First-principles data

monoclinic BiSc4PTe2 (P2/m, #10)
functional: r²SCAN
mean Bader basin volume (Sc): 12.1 Å³
mean Bader basin volume (Bi): 38.0 Å³
mean Bader basin volume (P): 30.7 Å³
mean Bader basin volume (Te): 38.3 Å³